Calculated properties

Crystal; Symmetry; Case; Functional; Remark; Result
rhombohedral Hg1 In4 S1 Sb4; R3m; -; PET-OMat-S (machine-learned potential); without LO-TO splitting; highest zone-center phonon 276 cm⁻¹
tetragonal Li1 Ni5; P4/mmm; -; r²SCAN; -; formation energy 0.05 eV per atom
tetragonal Ag1 Al7 Ca2; P-4m2; -; r²SCAN; -; density of states within about 0.2 eV of the Fermi level 0.177 states/eV per atom
monoclinic Ca3 Pb1 S6 Sn2; C2/m; -; HSE06; -; formation energy -1.37 eV per atom
Nb2V2CN3; P3m1; -; r²SCAN; -; phonon-limited resistivity at 300 K 67.1 μΩ cm
orthorhombic Cr1 Ir5; Cmmm; -; MACE-MPA-0 (machine-learned potential); -; lowest optical phonon at the zone centre (negative if imaginary) 98.94 cm⁻¹
rhombohedral Ca2 Pt3 Rh1; R-3m; applied [1-100]–[0001] shear of +6.75%; GGA-PBEsol; without LO-TO splitting; highest zone-center phonon 256 cm⁻¹
trigonal C1 N1 Ta1 Ti1; P31m; -; r²SCAN; -; volume 11.4 Å³ per atom
trigonal Mo1 Se2 Te6 W3; P3m1; -1.2% [1-100] uniaxial strain; r2SCAN+rVV10; -; "energy relative to the unstrained cell 1.615 meV/atom; uniaxial stress, positive in tension -1.787 GPa"
rhombohedral La2 P1 Sb1; R-3m; -; GAM; -; volume 32.2 Å³ per atom
tetragonal Ba1 Co1 Rh1 Sb2; I-4m2; -; HSE06; -; calculated band gap 0.00 eV
tetragonal Al3 Mn1 Rh2; P4/mmm; -; LDA; -; "density of states within about 0.2 eV of the Fermi level 0.484 states/eV per atom; spin polarisation near the Fermi level -65.66 %; largest spin moment on one atom 1.454 μB"
rhombohedral C2 Nb2 V1; R-3m; -; HSE06; -; density of states within about 0.2 eV of the Fermi level 0.307 states/eV per atom
orthorhombic Mg2 Se1 Te1; Pmc2_1; -; PBEsol+D3; doubtful: it includes the strain energy of another functional's geometry; energy of mixing from MgTe and MgSe in the P63mc structure 9.995 meV/atom
hexagonal Ni1 Sn1; P6_3/mmc; +1.5% [0001] uniaxial strain; PBEsol+DMFT; -; "largest lasting moment of a d shell in the paramagnet 0.059 μB; largest instantaneous moment of a d shell 0.971 μB; mass enhancement of the quasiparticles 1.217"
monoclinic C4 Ta1 Ti2 W1; P2/m; -; GGA-PBEsol; -; "lowest optical phonon at the zone centre (negative if imaginary) 117.8 cm⁻¹; electron-phonon coupling constant λ 0.694; electrons' mean free path at 300 K 4.199 nm"
rhombohedral Cs1 F6 P1 Rb2; R3; -; CAM-B3LYP; -; lowest optical phonon at the zone centre (negative if imaginary) 49.41 cm⁻¹
hexagonal Ge1 Ni2; P6_3/mmc; +2% (0001) biaxial strain, out-of-plane dimension fixed; r²SCAN; -; "mean distance to the nearest neighbour 2.401 Å; shortest distance from Ge to its first shell of neighbours 2.344 Å; longest distance from Ge to its first shell of neighbours 2.660 Å"
tetragonal In1 N4 Sc2 Y1; I4/mmm; +2% [110] uniaxial strain; evGW0@r2SCAN; -; calculated smallest direct gap 1.710 eV
rhombohedral As1 Bi1 La6 O12; R-3; -; GGA-PBEsol; -; "shear modulus (Hill average) 38.81 GPa; Young's modulus (Hill average) 105.1 GPa; elastic constant C11 200.1 GPa; elastic constant C12 92.28 GPa; elastic constant C13 101.6 GPa; elastic constant C33 122.4 GPa"
tetragonal Cl6 K1 Pd1 Rb2; I4/m; -; PET-MAD-S 1.6 (machine-learned potential); -; volume 29.5 Å³ per atom
tetragonal Ca1 H4 K1 Rb1; I4mm; -; PBEsol+D3(BJ); -; bulk modulus 22 GPa
rhombohedral F6 Hg1 Na3; R3; -; r²SCAN; -; lowest optical phonon at the zone centre (negative if imaginary) 12.22 cm⁻¹
orthorhombic Ba8 P3 Sb1; Amm2; -; r²SCAN; -; volume 37.9 Å³ per atom